First-principles data

formula & space group & case & theory & remark & result \\
\hline
Y2CrO6 & C2/c & (001) surface, ending in YO over O & r2SCAN meta-GGA & - & surface energy 0.70 J/m2 \\
Ag2CdSiTeSe3 & Cm & Li on Cd's site, in the growth that favours it most & r2SCAN+rVV10 with HSE06 band edges & further charges may be stable & formation energy with Fermi level in mid gap 0.06 eV \\
Cr$_3$NNb$_3$ & Fd$\bar{3}$m & neutral Cr vacancy, site 32e at 0.2 0.2 0.2, Cr-rich & r2SCAN meta-GGA & - & formation energy 2.44 eV \\
(001)-oriented Mo$_5$Nb$_4$Ta surface & P4/mmm & a half-occupied layer of Nb termination above Mo and Ta and, on the other side, a half-occupied layer of Nb termination above Mo, Nb, Mo, Nb, Mo and Nb & r2SCAN meta-GGA & - & mean surface energy 3.40 J/m²; mean tensile surface stress averaged over directions 2.4 N/m \\
ZnSiAsP & I212121 & (011) surface, ending in half a plane of As over Zn, from the bulk band edges & r2SCAN meta-GGA & - & ionization potential 4.91 eV \\
Y4P3 & R-3m & - & r2SCAN+rVV10 & - & volume 24.9 Å³/atom \\
antipolar orthorhombic O$_2$Zr & - & Al replacing Zr & HSE06 hybrid DFT & - & transition level above valence band (+2/+1) 0.96 eV; transition level below conduction band (+2/+1) 4.42 eV; transition level above valence band (+1/-1) 1.56 eV; transition level below conduction band (+1/-1) 3.82 eV \\
(010)-oriented BaFO$_4$Ru surface & P$\bar{1}$ & O termination above O & r2SCAN meta-GGA & - & surface energy 0.18 J/m2 \\